Computed values

| Formula | Symmetry | Case | Method | Remark | Result |
|---|---|---|---|---|---|
| amorphous oxide with a metal composition of In:Ga:Zn = 1:1:4 | - | O atom (bonded to 1 In and 3 Zn; 2.98 Å from the defect) at an O vacancy (charge 0; the missing O was bonded to 1 In and 3 Zn; nearest metals Zn at 1.5 Å, Zn at 1.6 Å, Zn at 1.6 Å, In at 2.4 Å and Zn at 3.6 Å) | DFT-r2SCAN | not checked against measurements; a learned potential made the glass; with the core hole its sign may differ | initial-state O 1s binding-energy shift (relative to its element's mean in the defect-free film) 0.10 eV; initial-state O 1s binding-energy shift (relative to the same atom without the defect) -0.09 eV |
| monoclinic InAl7N8 | Cm | Mn interstitial (Mn(i)), atomically ordered alloy | DD-RSH-CAM | a lower state may be missing; this method missed its lab check on levels | emission width at 300 K (electron capture at charge +3) 0.67 eV |
| Mn substituted on the Si site at the CoSi2 (fluorite) Σ3 (112)[1-10] symmetric tilt boundary | - | solute coverage 0.96 atoms/nm² | DFT-r2SCAN | not checked against measurements | segregation energy from the same sort of site in bulk CoSi2 (negative if bound) (most stable site) -0.94 eV |
| orthorhombic HfO2 | Pca21 | C-C pair (CO–CO), charge state +2, 4-fold coordinated O site, C1 symmetry | DFT-r2SCAN | - | bond length C-C (at the defect) 1.254 Å; net spin moment 0 μB |
| H-covered InN(000-1) | - | reaction GaCl(g) + H* → GaHCl* (insertion in a surface bond) at a surface N atom, H on three top atoms in four, 1.30 nm² cell | transition-state theory on r²SCAN+rVV10 | not checked against measurements | log10 of the rate of crossing the barrier in s⁻¹ (from the gas at 1 Torr, per free site, 700 °C) 2.5; log10 of the rate constant of crossing the barrier in s⁻¹ (from the adsorbed state, 400 °C) -0.1; log10 of the rate constant of crossing the barrier in s⁻¹ (from the adsorbed state, 550 °C) 2.2; log10 of the rate constant of crossing the barrier in s⁻¹ (from the adsorbed state, 700 °C) 3.9 |
| bilayer of HfSSe (S-Hf-Se from the bottom) on GaSe sliding from AbbA BcA to AbbA CaB stacking | - | site order bottom to top, uppercase = anion, coherently strained layers | r²SCAN+rVV10 | not checked against measurements | lattice constant 3.720 Å; biaxial strain of the GaSe layer -0.84 %; biaxial strain of the HfSSe (S-Hf-Se from the bottom) layer 0.89 %; magnitude of the electrostatic potential step across a lone HfSSe layer on this lattice 0.071 V; change in the electrostatic potential step (vacuum above minus below) 29.9 mV; switchable 2D polarization (half the magnitude of the change in the vertical dipole per area) 0.133 pC/m |
| (101) surface of α-cristobalite SiO2 with 4.9 fluorine atoms per square nanometer | - | etch step (*O)SiF3 + HF(g) + NH3(g) → *OH + NH3(g) + SiF4(g) (HF breaking the last Si-O back bond, with NH3 as the proton's relay; once the site has reacted with 2 HF), 1.63 nm² supercell | rev-vdW-DF2//r²SCAN+rVV10 | r2SCAN+rVV10 missed its lab check on barriers; a barrierless path may exist; a higher saddle may lie on the way; the saddle covers only a later part of the step; the saddle covers only part of the step | reverse barrier (from the adsorbed products) 0.08 eV |
| CH3NH2* → CH3* + NH2* on Al-terminated Ni2Al3(10-11) | - | - | harmonic transition-state theory on rev-vdW-DF2 | this method missed its lab check on barriers | log10 of the forward rate constant in s⁻¹ (200 °C) -2.4; log10 of the forward rate constant in s⁻¹ (300 °C) 0.5; log10 of the forward rate constant in s⁻¹ (400 °C) 2.6; log10 of the backward rate constant in s⁻¹ (300 °C, per site at unit coverages) -14.2; log10 of the reaction probability per collision from the gas (300 °C) -5.2 |
| Co at the grain boundary of a Σ3 (112)[1-10] symmetric tilt bicrystal of fcc Cu | - | sitting substitutionally on Cu positions, solute excess counted as 6.39 solute atoms per nm² | DFT (LDA) | the solute's site lies off the boundary plane | magnetic moment of the Co solute 1.37 μB |
| a-SiO2-coated a-InGaZnO4 (model structure 2) | - | O atom (bonded to 1 Ga at 2.05 Å, 2 Zn at 2.05 to 2.13 Å and 1 In at 2.09 Å; 2.9 Å from the defect's centre; 6.2 Å into the amorphous InGaZnO4 from the interface) at an O vacancy with added F (charge +1; 3.5 Å into the amorphous InGaZnO4 from the interface) in a stack | r²SCAN ΔSCF on HSE06 geometries | atoms' shifts narrowly missed their lab check; one small model of the interface | core-level O 1s binding-energy shift (relative to the same atom without the defect) 0.54 eV |
| Si(100)-(2×1) with every dimer capped by one OH and one H, the OH groups aligned on one side of the row | - | N atom (bonded to 2 C and Ta; N-C 1.45 Å, N-Ta 2.06 Å; one of 4 alike) of intact adsorbed Ta(NMe2)5, coverage = 0.85/nm2 | HSE06 ΔSCF on r²SCAN+rVV10 geometries | not checked against measurements; the surface is metastable, as it has a lower form | core-level N 1s binding-energy shift (relative to N bonded to 2 C and Ta in gaseous Ta(NMe2)5, a mean over 5 such atoms) -0.94 eV |
| decomposition step of surface-bound cyclic CH2CH2CH2CH2CH2CH2CH2CH2 to cyclic CH2CH2CH2CH2CH2CH2CH2CH plus adsorbed H on Pt(111) | - | - | optB88-vdW//rev-vdW-DF2 | not checked against measurements | reaction energy (each species adsorbed separately) 0.06 eV |